Calculated properties

When a C atom (bonded to 3 H and C; one of 4 alike) of intact adsorbed Si(OEt)4 on clean monoclinic HfO$_2$(001) surface (surface coverage 0.95 nm⁻²) is calculated with HSE06 ΔSCF on r2SCAN+rVV10 geometries (remark: its lab check passed, but had no case like this; the surface is metastable, as it has a lower form; partly dissociated, with a bond stretched by over 18%; at best metastable, as a reacted form is lower), the core-level C 1s binding energy (from the vacuum level of the adsorbate-free surface, calibrated to one measured line) is 290.45 eV.